Calculated properties

Calculations on Mg₂Mn₃ScS₈ [C2/m] with DFT (r2SCAN) yield a total magnetic moment per atom of 0.3 μ_B/atom.

Calculations on Nb₃Ru₂ [P4/mmm] with DFT (r2SCAN) yield a total magnetic moment per atom of 0.0 μ_B/atom.

With DFT (r2SCAN), we obtain for RhPt [I4₁/amd] a total magnetic moment per atom of 0.0 μ_B/atom.

With r²SCAN+rVV10, we obtain for Cu₃ReCl₂F₆ [C2/m] a total magnetic moment per atom of 0.2 μ_B/atom.

With DFT (r2SCAN), we obtain for Ta₅Nb₄V [P4/mmm] a total magnetic moment per atom of 0.0 μ_B/atom.

With r²SCAN+rVV10, we obtain for Cs2Cu2AuI6 [C2/m] a total magnetic moment per atom of 0.0 μ_B/atom.

Calculations on BSCCO-2212 (Bi2212) [Ccc2] with r²SCAN+rVV10 yield a total magnetic moment per atom of 0.0 μ_B/atom.

With r²SCAN+rVV10, we obtain for CsCu₂OsCl₈ [C2/m] a total magnetic moment per atom of 0.2 μ_B/atom.

Calculations on Ac₂AuIrO₈ [P1̄] with DFT (r2SCAN) yield a total magnetic moment per atom of 0.0 μ_B/atom.

With r²SCAN+rVV10, we obtain for Ba₂NiPaS₅ [Cmc2₁] a total magnetic moment per atom of 0.0 μ_B/atom.

With r²SCAN+U, we obtain for Co₃Mn₃Nb₂O₁₆ [P1] a total magnetic moment per atom of 0.4 μ_B/atom.

With r²SCAN+U, we obtain for BiMn₂PaO₈ [I4̄m2] a total magnetic moment per atom of 0.0 μ_B/atom.